DFT results

When Y6N5F (C2/m) (+1% biaxial strain in the (001) plane) is calculated with DFT (r2SCAN), the density of states within about 0.4 eV of the Fermi energy is 0.207 states/eV per atom, the E(ε) − E(0) is 2.716 meV atom⁻¹ and the mean in-plane normal stress in the tension-positive convention is 3.122 GPa.